Computed values

| formula | system | theory | remark | result |
|---|---|---|---|---|
| interstitial Zn near the interface of amorphous SiO<sub>2</sub> on amorphous InGaZnO<sub>4</sub> (model 2) | 3.9 Å into the amorphous SiO2 from interface 2, bonded to 3 O at charge +2, unbonded at charge 0 | TASK | one site in one model; one charge is only metastable; the same calculation in HSE06 missed its lab check | trap energy E<sub>T</sub> − E<sub>V</sub> for the +1/0 transition, with respect to the a-InGaZnO<sub>4</sub> valence band 3.18 eV |
| substitutional carbon (C_O) near the interface in an amorphous HfO<sub>2</sub>-on-InGaZnO<sub>4</sub> stack, both layers amorphous | z = 1.0 Å into amorphous InGaZnO<sub>4</sub>, with z = 0 at interface 2 | HISS | one site in one model; one charge is only metastable; the glass itself may hold the carrier; the same calculation in HSE06 missed its lab check | trap energy E<sub>T</sub> − E<sub>V</sub> for the +4/-2 transition, with respect to the a-InGaZnO<sub>4</sub> valence band 3.89 eV; trap energy E<sub>T</sub> − E<sub>V</sub> for the 0/-1 transition, with respect to the a-InGaZnO<sub>4</sub> valence band 3.88 eV; trap energy E<sub>T</sub> − E<sub>V</sub> for the -1/-2 transition, with respect to the a-InGaZnO<sub>4</sub> valence band 3.75 eV |
| O_i near the a-Al<sub>2</sub>O<sub>3</sub>/a-InGaZnO<sub>4</sub> interface | 1.5 Å into the amorphous InGaZnO4 from interface 2, bonded to 1 In + 2 O at charge +2, bonded to 1 Al + 1 Ga + 1 In + 1 Zn at charge -2 | TASK | one site in one model; a metastable level in HSE06; the glass itself may hold the carrier; the same calculation in HSE06 missed its lab check | trap energy E<sub>T</sub> − E<sub>V</sub> for the +1/0 transition, with respect to the a-InGaZnO<sub>4</sub> valence band 0.57 eV |